DFT results

Calculations on Ba$_{3}$FeSn$_{2}$O$_{9}$ (P$\bar{3}$m1) (at 5 GPa) with PBEsol+SOC (remark: doubtful: the smearing may have much effect on the result) yield a magnetic moment of 0.27 Bohr magnetons per atom.